{"compound": "ZrCo2Sc", "space_group": "Fm-3m", "method": "RPA@PBEsol", "remark": "doubtful: it includes the strain energy of another functional's geometry", "E_f [eV per atom]": -0.32}
{"compound": "ScLaAs", "space_group": "P4/nmm", "method": "r2SCAN", "theoretical density [g/cc]": 5.741, "average nearest-neighbour interatomic distance [angstrom]": 2.979, "length of lattice vector a [angstrom]": 4.263, "c-axis lattice parameter [angstrom]": 8.237, "avg. NN distance at the La site (4 neighbors) [angstrom]": 3.171}
{"compound": "zinc orthostannate", "space_group": "I-42m", "method": "PBEsol+D3(BJ)", "remark": "doubtful: it includes the strain energy of another functional's geometry", "E_f [eV per atom]": -1.41}
{"compound": "tin(II) bromide", "space_group": "C2/m", "system": "at 6 GPa", "method": "r²SCAN+rVV10", "distance from Sn to its farthest first-shell neighbor [angstrom]": 2.934, "relative change in volume ΔV/V0 [%]": -15.35}
{"compound": "CuMo", "space_group": "Pmma", "system": "on the lattice of MoPt", "method": "N12", "N(E) within ~0.2 eV of EF [states/eV per atom]": 0.822, "avg. Fermi velocity vF [10⁵ m/s]": 3.739}
{"compound": "TiBi2PbO6", "space_group": "R3", "method": "HSE06", "V/N [Å³ per atom]": 15.6}
{"compound": "GeBi2Se4", "space_group": "R-3m", "system": "at 1 GPa", "method": "GFN1-xTB (tight binding)", "V/N [Å³ per atom]": 23.5}
{"compound": "AlGa3P3Sb", "space_group": "R3m", "system": "on the lattice of Ga3AlP3As", "method": "r2SCAN", "lowest zone-center optical phonon frequency (negative if imaginary) [cm-1]": 45.95}